Computed values

- CoGaGe, (110) film, about 10 Å thick (on the ordered crystal's own axes), with Fe for the outermost Co: DFT-PBEsol theoretical electronic band gap 0.00 eV
- SrMg₄ in No. 87, (001) facet, 10.6 Å thick film: DFT-PBEsol nearest-neighbor distance averaged over all atoms 3.014 Å, separation of the film's two opposite outermost atomic planes 8.536 Å, shortest interatomic distance 2.885 Å
- CsTlTeSe2 in C2/m, (010) surface, 8.1 Å film: hybrid DFT (HSE06) ionization potential 4.13 eV
- PtPd₃Bi₈ in No. 148, neutral Bi_{Pd} center, 24 atoms per supercell: DFT-PBEsol mean density of states in a window of roughly ±0.4 eV centred on E_F 0.471 states/eV per atom